Simulation summary

zincblende GeSi, Nb substituting for Ge (Nb_Ge), ordered model, q = -1, spin moment 2 μ_B, without phonon-carrier scattering, n_def = 1×10²⁰ cm⁻³ by PBEsol (partly with r²SCAN force constants) + T-matrix and Boltzmann transport (remark: the same calculation in r2SCAN missed its lab check on dopants that give free carriers; leaves out scattering by the defect's spin or reorientation; from a small supercell, whose images affect the defect strongly; the real, disordered material conducts heat much less well) -> average inverse relaxation time for phonon-defect scattering at 0.5 THz (mass term only) 0.00095 ns⁻¹, average inverse relaxation time for phonon-defect scattering at 1 THz (mass term only) 0.018 ns⁻¹, average inverse relaxation time for phonon-defect scattering at 1.5 THz (mass term only) 0.12 ns⁻¹, average inverse relaxation time for phonon-defect scattering at 2 THz (mass term only) 0.86 ns⁻¹, average inverse relaxation time for phonon-defect scattering at 3 THz (mass term only) 7.1 ns⁻¹, average inverse relaxation time for phonon-defect scattering at 4 THz (mass term only) 5.3 ns⁻¹
3C-SiC (F-43m), Au on Si's site, neutral, 3 unpaired electrons, 1e20 defects/cm³ by PBEsol (partly with r²SCAN force constants) + T-matrix and Boltzmann transport (remark: the same calculation in r2SCAN missed its lab check; leaves out scattering by the defect's spin or reorientation; from a small supercell, whose images affect the defect strongly) -> average inverse relaxation time for phonon-defect scattering at 2 THz (mass term only) 4.8 ns⁻¹, average inverse relaxation time for phonon-defect scattering at 3 THz (mass term only) 77 ns⁻¹, average inverse relaxation time for phonon-defect scattering at 4 THz (mass term only) 800 ns⁻¹, average inverse relaxation time for phonon-defect scattering at 6 THz (mass term only) 110 ns⁻¹, average inverse relaxation time for phonon-defect scattering at 8 THz (mass term only) 64 ns⁻¹, average inverse relaxation time for phonon-defect scattering at 12 THz (mass term only) 69 ns⁻¹
diamond cubic Si (Fd-3m), substitutional In (In_Si), defects of charge -1 at 1 × 10²⁰ cm⁻³, no scattering by free electrons or holes by r²SCAN + T-matrix and Boltzmann transport (remark: this method missed its lab check on dopants that give free carriers) -> average inverse relaxation time for phonon-defect scattering at 1 THz (mass term only) 0.30 ns⁻¹, average inverse relaxation time for phonon-defect scattering at 1.5 THz (mass term only) 2.0 ns⁻¹, average inverse relaxation time for phonon-defect scattering at 2 THz (mass term only) 11 ns⁻¹, average inverse relaxation time for phonon-defect scattering at 3 THz (mass term only) 290 ns⁻¹, average inverse relaxation time for phonon-defect scattering at 4 THz (mass term only) 91 ns⁻¹, average inverse relaxation time for phonon-defect scattering at 6 THz (mass term only) 60 ns⁻¹
alpha-Al2O3, Ir substituting for Al (Ir_Al), charge q = 0, n_def = 1×10²⁰ cm⁻³ by HSE06 (partly with r²SCAN force constants) + T-matrix and Boltzmann transport (remark: the same calculation in r2SCAN missed its lab check) -> average inverse relaxation time for phonon-defect scattering at 2 THz (mass term only) 5.1 ns⁻¹, average inverse relaxation time for phonon-defect scattering at 3 THz (mass term only) 92 ns⁻¹, average inverse relaxation time for phonon-defect scattering at 4 THz (mass term only) 540 ns⁻¹, average inverse relaxation time for phonon-defect scattering at 6 THz (mass term only) 80 ns⁻¹, average inverse relaxation time for phonon-defect scattering at 8 THz (mass term only) 68 ns⁻¹, average inverse relaxation time for phonon-defect scattering at 12 THz (mass term only) 42 ns⁻¹
zinc-blende GaAs (F-43m), Bi on Ga's site, neutral, 1e20 defects/cm³ by r²SCAN + T-matrix and Boltzmann transport (remark: this method missed its lab check) -> average inverse relaxation time for phonon-defect scattering at 0.5 THz (mass term only) 0.049 ns⁻¹, average inverse relaxation time for phonon-defect scattering at 1 THz (mass term only) 1.4 ns⁻¹, average inverse relaxation time for phonon-defect scattering at 1.5 THz (mass term only) 34 ns⁻¹, average inverse relaxation time for phonon-defect scattering at 2 THz (mass term only) 62 ns⁻¹, average inverse relaxation time for phonon-defect scattering at 3 THz (mass term only) 26 ns⁻¹, average inverse relaxation time for phonon-defect scattering at 4 THz (mass term only) 10 ns⁻¹
corundum-type Ga2O3, Ti substituting for Ga (Ti_Ga), defects of charge +1 at 1 × 10²⁰ cm⁻³, no scattering by free electrons or holes by HSE06 (partly with r²SCAN force constants) + T-matrix and Boltzmann transport (remark: the same calculation in r2SCAN missed its lab check on dopants that give free carriers) -> average inverse relaxation time for phonon-defect scattering at 1.5 THz (mass term only) 0.024 ns⁻¹, average inverse relaxation time for phonon-defect scattering at 2 THz (mass term only) 0.083 ns⁻¹, average inverse relaxation time for phonon-defect scattering at 3 THz (mass term only) 0.55 ns⁻¹, average inverse relaxation time for phonon-defect scattering at 4 THz (mass term only) 3.2 ns⁻¹, average inverse relaxation time for phonon-defect scattering at 6 THz (mass term only) 10 ns⁻¹, average inverse relaxation time for phonon-defect scattering at 8 THz (mass term only) 15 ns⁻¹
zinc-blende InAs (F-43m), Ge on In's site, charge +1, no free-carrier scattering, 1e20 defects/cm³ by PBEsol (partly with r²SCAN force constants) + T-matrix and Boltzmann transport (remark: the same calculation in r2SCAN missed its lab check on dopants that give free carriers; the host's gap nearly or wholly closes in this functional) -> average inverse relaxation time for phonon-defect scattering at 0.5 THz (mass term only) 0.010 ns⁻¹, average inverse relaxation time for phonon-defect scattering at 1 THz (mass term only) 0.30 ns⁻¹, average inverse relaxation time for phonon-defect scattering at 1.5 THz (mass term only) 6.3 ns⁻¹, average inverse relaxation time for phonon-defect scattering at 2 THz (mass term only) 11 ns⁻¹
MgO (Fm-3m), Cr substituting for Mg (Cr_Mg), defect charge +1, spin moment 3 μ_B, concentration 1·10²⁰ cm⁻³, neglecting scattering by free electrons and holes by PBEsol (partly with r²SCAN force constants) + T-matrix and Boltzmann transport (remark: the same calculation in r2SCAN missed its lab check on dopants that give free carriers; leaves out scattering by the defect's spin or reorientation) -> average inverse relaxation time for phonon-defect scattering at 2 THz (mass term only) 0.15 ns⁻¹, average inverse relaxation time for phonon-defect scattering at 3 THz (mass term only) 0.99 ns⁻¹, average inverse relaxation time for phonon-defect scattering at 4 THz (mass term only) 4.9 ns⁻¹, average inverse relaxation time for phonon-defect scattering at 6 THz (mass term only) 95 ns⁻¹, average inverse relaxation time for phonon-defect scattering at 8 THz (mass term only) 37 ns⁻¹, average inverse relaxation time for phonon-defect scattering at 12 THz (mass term only) 16 ns⁻¹
zinc-blende InP (F-43m), O on P's site, charge +1, no free-carrier scattering, 1e20 defects/cm³ by HSE06 (partly with r²SCAN force constants) + T-matrix and Boltzmann transport (remark: the same calculation in r2SCAN missed its lab check on dopants that give free carriers; the change in the bonds probably reaches beyond the atoms calculated) -> average inverse relaxation time for phonon-defect scattering at 0.5 THz (mass term only) 0.00076 ns⁻¹, average inverse relaxation time for phonon-defect scattering at 1 THz (mass term only) 0.014 ns⁻¹, average inverse relaxation time for phonon-defect scattering at 1.5 THz (mass term only) 0.11 ns⁻¹, average inverse relaxation time for phonon-defect scattering at 2 THz (mass term only) 0.60 ns⁻¹, average inverse relaxation time for phonon-defect scattering at 3 THz (mass term only) 0.54 ns⁻¹
zinc-blende GaP (F-43m), W on Ga's site, charge +1, 2 unpaired electrons, no free-carrier scattering, 1e20 defects/cm³ by PBEsol (partly with r²SCAN force constants) + T-matrix and Boltzmann transport (remark: the same calculation in r2SCAN missed its lab check on dopants that give free carriers; leaves out scattering by the defect's spin or reorientation; from a small supercell, whose images affect the defect strongly) -> average inverse relaxation time for phonon-defect scattering at 0.5 THz (mass term only) 0.032 ns⁻¹, average inverse relaxation time for phonon-defect scattering at 1 THz (mass term only) 0.78 ns⁻¹, average inverse relaxation time for phonon-defect scattering at 1.5 THz (mass term only) 11 ns⁻¹, average inverse relaxation time for phonon-defect scattering at 2 THz (mass term only) 130 ns⁻¹, average inverse relaxation time for phonon-defect scattering at 3 THz (mass term only) 27 ns⁻¹
BN (F-43m), As on B's site, charge +2, no free-carrier scattering, 1e20 defects/cm³ by r²SCAN + T-matrix and Boltzmann transport (remark: this method missed its lab check on dopants that give free carriers) -> average inverse relaxation time for phonon-defect scattering at 3 THz (mass term only) 0.75 ns⁻¹, average inverse relaxation time for phonon-defect scattering at 4 THz (mass term only) 3.1 ns⁻¹, average inverse relaxation time for phonon-defect scattering at 6 THz (mass term only) 41 ns⁻¹, average inverse relaxation time for phonon-defect scattering at 8 THz (mass term only) 500 ns⁻¹, average inverse relaxation time for phonon-defect scattering at 12 THz (mass term only) 100 ns⁻¹, average inverse relaxation time for phonon-defect scattering at 16 THz (mass term only) 63 ns⁻¹
cubic AlAs, Ge substituting for Al (Ge_Al), defects of charge +1 at 1 × 10²⁰ cm⁻³, no scattering by free electrons or holes by r²SCAN + T-matrix and Boltzmann transport (remark: this method missed its lab check on dopants that give free carriers) -> average inverse relaxation time for phonon-defect scattering at 0.5 THz (mass term only) 0.0060 ns⁻¹, average inverse relaxation time for phonon-defect scattering at 1 THz (mass term only) 0.12 ns⁻¹, average inverse relaxation time for phonon-defect scattering at 1.5 THz (mass term only) 0.87 ns⁻¹, average inverse relaxation time for phonon-defect scattering at 2 THz (mass term only) 5.6 ns⁻¹, average inverse relaxation time for phonon-defect scattering at 3 THz (mass term only) 26 ns⁻¹, average inverse relaxation time for phonon-defect scattering at 4 THz (mass term only) 15 ns⁻¹
wurtzite ZnO (P63mc), Fe on Zn's site, charge +1, 5 unpaired electrons, no free-carrier scattering, 1e20 defects/cm³ by r²SCAN + T-matrix and Boltzmann transport (remark: this method missed its lab check on dopants that give free carriers; leaves out scattering by the defect's spin or reorientation) -> average inverse relaxation time for phonon-defect scattering at 1.5 THz (mass term only) 0.020 ns⁻¹, average inverse relaxation time for phonon-defect scattering at 2 THz (mass term only) 0.072 ns⁻¹, average inverse relaxation time for phonon-defect scattering at 3 THz (mass term only) 0.99 ns⁻¹, average inverse relaxation time for phonon-defect scattering at 4 THz (mass term only) 1.8 ns⁻¹
diamond (C), substitutional La (La_C), defects of charge -1 at 1 × 10²⁰ cm⁻³, no scattering by free electrons or holes by HSE06 (partly with r²SCAN force constants) + T-matrix and Boltzmann transport (remark: the same calculation in r2SCAN missed its lab check on dopants that give free carriers; from a small supercell, whose images affect the defect strongly) -> average inverse relaxation time for phonon-defect scattering at 4 THz (mass term only) 9.3 ns⁻¹, average inverse relaxation time for phonon-defect scattering at 6 THz (mass term only) 240 ns⁻¹, average inverse relaxation time for phonon-defect scattering at 8 THz (mass term only) 710 ns⁻¹, average inverse relaxation time for phonon-defect scattering at 12 THz (mass term only) 96 ns⁻¹, average inverse relaxation time for phonon-defect scattering at 16 THz (mass term only) 59 ns⁻¹, average inverse relaxation time for phonon-defect scattering at 24 THz (mass term only) 75 ns⁻¹
wurtzite BeO, H substituting for O (H_O), q = -1, H relaxed off-site to a vacancy–interstitial-like geometry, no electron–phonon scattering, defect density 1e20 cm⁻³ by HSE06 (partly with r²SCAN force constants) + T-matrix and Boltzmann transport (remark: the same calculation in r2SCAN missed its lab check on dopants that give free carriers) -> average inverse relaxation time for phonon-defect scattering at 3 THz (mass term only) 0.12 ns⁻¹, average inverse relaxation time for phonon-defect scattering at 4 THz (mass term only) 0.35 ns⁻¹, average inverse relaxation time for phonon-defect scattering at 6 THz (mass term only) 1.5 ns⁻¹, average inverse relaxation time for phonon-defect scattering at 8 THz (mass term only) 4.2 ns⁻¹, average inverse relaxation time for phonon-defect scattering at 12 THz (mass term only) 25 ns⁻¹, average inverse relaxation time for phonon-defect scattering at 16 THz (mass term only) 48 ns⁻¹
diamond-cubic Ge, substitutional Br (Br_Ge), defects of charge +1 at 1 × 10²⁰ cm⁻³, no scattering by free electrons or holes by r²SCAN + T-matrix and Boltzmann transport (remark: this method missed its lab check on dopants that give free carriers; rough, as its electronic state depends on the k-points; rough, as an atom is too loosely held to be harmonic) -> average inverse relaxation time for phonon-defect scattering at 0.5 THz (mass term only) 0.00011 ns⁻¹, average inverse relaxation time for phonon-defect scattering at 1 THz (mass term only) 0.0020 ns⁻¹, average inverse relaxation time for phonon-defect scattering at 1.5 THz (mass term only) 0.015 ns⁻¹, average inverse relaxation time for phonon-defect scattering at 2 THz (mass term only) 0.13 ns⁻¹, average inverse relaxation time for phonon-defect scattering at 3 THz (mass term only) 0.32 ns⁻¹, average inverse relaxation time for phonon-defect scattering at 4 THz (mass term only) 0.13 ns⁻¹